First-principles data

| crystal | symmetry | system | method | remark | result |
|---|---|---|---|---|---|
| sapphire (Al$_{2}$O$_{3}$) | - | $\mathrm{Zn_{Al}}$-$\mathrm{H_{i}}$, total magnetic moment 2 μB for q = +2 and 1 μB for q = +1 | DD-r2SCAN | it has rearranged away from the named sites; one vibration describes it poorly; such values missed their lab check | Huang Rhys factor (charge +2, from the geometry of charge +1) 66; effective phonon energy (charge +2, along the +2/+1 configuration coordinate) 22 meV; Huang Rhys factor (charge +1, from the geometry of charge +2) 63; effective phonon energy (charge +1, along the +2/+1 configuration coordinate) 21 meV; emission width at 0 K (electron capture at charge +2) 0.56 eV |
| wurtzite GaN | - | $\mathrm{Ca_{Ga}}$-$\mathrm{P_{N}}$, spin-polarized, total moment 1 μB at charge state +2 and 0 μB at charge state +1, not the lowest-energy structure but a metastable one at charge state +2 | r2SCAN + one-dimensional multiphonon theory with HSE06 coupling | it has rearranged away from the named sites; one charge is never the lowest (negative U); one charge would lose its carrier to a band; such values missed their lab check badly, and real capture can be far faster | direct multiphonon capture cross-section at 300 K (hole capture at charge +1) 1.6e-24 cm² |
| HF$_{2}$⁻-mediated Zr–O bond scission in the ZrO$_{2}$ model cluster Zr(OH)$_{3}$-OZr(OH)$_{3}$ in water | - | 4 additional explicit waters, etchant concentration 1 mol/L, via initial coordination of the entering group to the metal | ωB97M-V/SMD//B3LYP-D4 | this method missed its lab check; includes the metal's uptake of water; the metal may hold too few waters; forms with a further bridge, which can be much lower, were left out | electronic energy of the product complex relative to the separated reactants -210.0 kJ/mol |
| NiF$_{2}$(110) surface | - | reaction Ni* + F* + H(Me2amd)(g) → Ni(Me2amd)* + HF(g) (Me2amd = N,N'-dimethylacetamidinate) at a top Ni atom (originally bonded to 5 F), cell area 1.20 nm² | ωB97M-V//r2SCAN+rVV10 | not checked against measurements | reaction energy of the ligand's uptake -0.83 eV |
| amorphous Si3N4 with 4.3 NH2 and 4.3 NH per nm² | - | etch step (*N)3SiF + HF(g) → (*N)2SiF2 + *NH (HF breaking the Si-N back bond, with a neighbouring group of the surface as the proton's relay), at the Si that starts bonded to F at 1.61, N at 1.74, N at 1.74 and N at 1.75 Å, whose 1.74 Å bond breaks, 1.16 nm² cell | RPBE//r2SCAN+rVV10 | not checked against measurements; a proton is already shared or passed in the adsorbed state; one patch of a glass that a learned potential made; one site of one small amorphous model; the surface is metastable, as it has a lower form | adsorption energy before reaction (negative if bound) -0.48 eV |
| (101) face of alpha-cristobalite (SiO$_{2}$) bearing 4.9 silicon-bonded CH$_{3}$ groups per square nanometer | - | C atom (in C5H8O2; bonded to 3 H and C; one of 2 alike) of reacted acetylacetone (enol) (turned into C6H11O2 (with CH3 from the slab, on Si)), adsorbate coverage of 0.61 per nm² | PBEsol ΔSCF on r2SCAN+rVV10 geometries | not checked against measurements; other products may be lower | core-level C 1s binding-energy shift (relative to C bonded to 3 H and C in gaseous Hacac, a mean over 2 such atoms) -1.59 eV |
| HfZrO$_{4}$ | Pc | $\mathrm{Mg_{Hf}}$-$\mathrm{Ti_{Hf}}$, polar orthorhombic phase, Hf and Zr in alternate (001) planes, charge 0, atom: O with 1 O at 1.50 Å, 1 Mg at 2.03 Å and 2 Zr at 2.34 to 2.36 Å, 2.0 Å from the defect | r²SCAN | - | Bader charge of O (ground state) -0.74 e; change in the Bader charge of O (from the perfect crystal) 0.60 e |
| gas-phase DEA reaction SbH$_{2}$(NiPr$_{2}$) + e⁻ → SbH(NiPr$_{2}$) + H⁻ | - | - | ωB97M-V//ωB97X-D3(BJ) | not checked against measurements | thermochemical threshold energy at 0 K 1.83 eV |
| bare Si0.5Ge0.5(100), with buckled dimers (p(2×2)) | - | F atom (in FN; bonded to N) of reacted NF3 (split into FN (on Ge and Si), F (on Si) and F (on Ge)), coverage 0.82 per nm² | r2SCAN on r2SCAN+rVV10 geometries | one random arrangement of the alloy; other products may be lower; less sure, as electrons probably drifted into a level that the hole pulls down | Bader charge of F (with the core hole, counting its charge) 0.10 e; adsorbate's gain of Bader electrons with the core hole (which overstates the charge transfer) 0.56 |
| anatase TiO$_{2}$ (101) (bulk I41/amd, free-standing slab, 6 cation layers) | - | 2×1, bare, 1 Ba for Ti and 1 O vacancy per cell (39 Å²), dopants in the cation layer just beneath the outermost one | PBEsol on r2SCAN+rVV10 geometries | not checked against measurements | solution energy (taking up rock-salt BaO and giving off rutile TiO2) 0.246 eV per Ba; change on doping in the vacuum-level step (face near the dopants minus far face) 0.27 eV |
| N at the O site near the SiO$_{2}$-on-Al$_{0.25}$Ga$_{0.75}$N polar-face interfaces | - | 2.5 Å into the amorphous SiO2 from interface 2, the N face, (000-1), of Al0.25Ga0.75N against SiO2, at a site bonded to 2 Si, Fermi level at the VBM of Al0.25Ga0.75N, against N2 molecules and O2 molecules | HISS | one site in one model; not checked against measurements | formation energy (charge +1) 3.45 eV; formation energy (charge 0) 5.13 eV; formation energy (charge -1) 7.98 eV |
| CH$_{3}$NCH$_{2}$ on Si-precovered (11.8 nm⁻²), Si-terminated Mo$_{3}$Si(110) | - | A = 1.35 nm² | rev-vdW-DF2 | - | net Bader charge on the adsorbate -1.33 e; work function change on adsorption -0.38 eV; highest harmonic wavenumber of the adsorbate 3011 cm-1 |
| hydrogenated amorphous carbon (a-C:H) with 36% H (modelled as C96H54) | - | reaction C=C + HCl → C(Cl)-CH of one molecule with one C=C bond, mean over 3 typical bonds | r2SCAN+rVV10 | this method missed its lab check on reaction energies; the glass is a bond-switching model | reaction energy (from the free gas and the empty glass, negative if favourable) 1.14 eV |
| N* on Si-terminated ZrSi$_{2}$(021) | - | axes c < a < b, the most weakly bound atom of an adsorbed layer of 4.9 N atoms/nm² (3 per cell), with the others left on the surface, most stable site | rev-vdW-DF2 | - | vibrational frequency of N in the fixed host (lowest of three modes) 322 cm⁻¹; vibrational frequency of N in the fixed host (middle of three modes) 370 cm⁻¹; vibrational frequency of N in the fixed host (highest of three modes) 772 cm⁻¹ |
| HfO$_{2}$:(Al,H) in the polar Pca2₁ phase, 3.12% cation-site Al and 1.56% anion-site H | - | cell relaxed to zero stress, single Hf$_{31}$AlO$_{63}$H SQS, all units switched together via the tetragonal structure | LDA | not checked against measurements; the tetragonal structure is distorted | switching barrier 77.4 meV per formula unit; energy of the reversed state relative to the start, with the dopants left in place 15.6 meV per formula unit; spontaneous polarization (half the charge switched along c) 55.2 μC/cm² |
| reduced-density amorphous InGaZnO$_{4}$ (ρ = 5.53 g cm⁻³) | - | Zn atom (neighbours O at 1.91, 1.96, 1.98 and 2.18 Å; nearest metal Ga at 2.78 Å; 3.26 Å from the defect) at an O vacancy (charge +2; the missing O was bonded to 1 In, 1 Ga and 2 Zn; nearest metals Zn at 1.5 Å, Ga at 2.3 Å, In at 2.4 Å, Ga at 3.2 Å and Zn at 3.3 Å) | r²SCAN | not checked against measurements; a learned potential made the glass; without the cell's charged background, about 0.2 eV higher per unit of positive charge; with the core hole its sign may differ | initial-state Zn 1s binding-energy shift (relative to its element's mean in the defect-free film) -0.27 eV; initial-state Zn 1s binding-energy shift (relative to the same atom without the defect) 0.43 eV |
| bare Pt(111) | - | ordered monolayer of the carboxylic acid C13H23F3O2 (R-COOH → RCOO* + ½ H2, R = 12,12,12-trifluorododecyl) | rev-vdW-DF2 | this kind of calculation missed its lab check | packing density with the lowest energy per molecule (out of 3.75, 4.28 and 5) 3.75 molecules/nm² |
| substitutional Nb impurity at a lattice site 3.7 Å beneath the (110) surface of Cu | - | - | rev-vdW-DF2 | - | height of Nb above the clean surface's top atoms -3.68 Å; displacement of Nb from the lattice site 0.06 Å; distance from Nb to the nearest Cu 2.58 Å; Bader charge of Nb 0.96 e; largest displacement of a host atom 0.15 Å |
| one In atom on free-standing pristine monolayer 1H-WSe2 | - | - | rev-vdW-DF2 on r2SCAN+rVV10 geometries | not checked against measurements | barrier to pass through the sheet from its deepest site 5.73 eV |
| amorphous 1:4:1 indium-gallium-zinc oxide | - | O atom (bonded to 2 In and 1 Ga; 2.61 Å from the defect) at an O vacancy holding two H (charge +2; as one H on metal and a hydroxyl; the missing O was bonded to 3 Ga; nearest metals Ga at 1.5 Å, Zn at 2.9 Å, Ga at 3.0 Å, Ga at 3.0 Å and Ga at 3.0 Å) | r²SCAN | not checked against measurements; a learned potential made the glass; includes a lasting rearrangement of the glass; without the cell's charged background, about 0.2 eV higher per unit of positive charge; with the core hole its sign may differ | initial-state O 1s binding-energy shift (relative to its element's mean in the defect-free film) 0.26 eV; initial-state O 1s binding-energy shift (relative to the same atom without the defect) -0.03 eV |
| reaction Al(CH3CH(CH2)CH3)(acac)* → Al(CH3CH(CH2)CH3)* + acac* on Al/Cu-terminated η2-CuAl(001) (axes b < c < a) | - | acac: acetylacetonate | RPBE//rev-vdW-DF2 | this method puts whole depositions too far uphill | reaction energy (each species adsorbed separately) 0.57 eV |
| ordered inverse spinel Zn$_{2}$SnO$_{4}$ | P4$_{1}$22 | point defect $\mathrm{As_{Zn}}$, substitutional site 4a, coordination number 6 with O ligands, mean bond length at the site 2.13 Å | HSE06 | the host's gap may be too narrow | transition level above valence band (+3/+1) 2.20 eV; transition level below conduction band (+3/+1) 1.11 eV |
| CoSi | P2$_{1}$3 | point defect $\mathrm{I_{i}}$, preferred site: substitutional I_Si with a Si_Co antisite and an off-lattice Co, nearest neighbours of I: 6 Co, 7 Si, I supplied by HI, H$_{2}$ as by-product | RPBE on rescaled r2SCAN geometries | not checked against measurements; the small cell strains the interstitial, raising its energy | solution energy (without zero-point energy) 11.17 eV; solution energy (with zero-point energy from r2SCAN) 11.19 eV |
| rock-salt MgO | - | point defect $\mathrm{C_{O}}$, total magnetic moment 3 μB for q = +1 and 2 μB for q = 0 | r²SCAN | such values missed their lab check | relaxation energy (charge +1, from the geometry of charge 0) 1.08 eV; Huang Rhys factor (charge +1, from the geometry of charge 0) 17; effective phonon energy (charge +1, along the +1/0 configuration coordinate) 56 meV; relaxation energy (charge 0, from the geometry of charge +1) 1.15 eV; Huang Rhys factor (charge 0, from the geometry of charge +1) 17; effective phonon energy (charge 0, along the +1/0 configuration coordinate) 59 meV |